DFT results

amorphous SiO2 with 4.1 OH per nm², TiBr4 adsorbed, 1.45 nm² cell, gas at 10 Pa by transition-state theory on rev-vdW-DF2//r2SCAN+rVV10 (remark: not checked against measurements; one patch of a glass that a learned potential made; the reference surface relaxed to a lower form; the slab has a lower form) -> log10 θeq of the intact molecule at 250 °C, neglecting reactions -8.6
amorphous Al₂O₃ with 7.2 OH per 100 Å² of surface, MoCl5 adsorbed on a full inhibitor layer of HCOOH (bound by HCOOH + OH* → CHO2* + H2O; 4.5 per nm²), less one molecule per cell,, 1.11 nm² cell, gas at 10 Pa by transition-state theory on r2SCAN+rVV10 (remark: not checked against measurements; one patch of a glass that a learned potential made; the slab has a lower form; with estimated vibrations) -> log10 θeq of the intact molecule at 400 °C, neglecting reactions -2.1
clean W(110) surface, octylphosphonic acid adsorbed, 1.48 nm² cell, gas at 10 Pa by transition-state theory on optB88-vdW//r2SCAN+rVV10 (remark: not checked against measurements; crowded by its periodic images) -> log10 θeq of the intact molecule at 250 °C, neglecting reactions 0.0
silicon (100) surface, 2×1 dimer reconstruction, with one hydrogen atom on each dimer atom, AsH3 adsorbed, 1.18 nm² cell, gas at 10 Pa by transition-state theory on optB88-vdW//r2SCAN+rVV10 (remark: not checked against measurements) -> log10 θeq of the intact molecule at 250 °C, neglecting reactions -8.6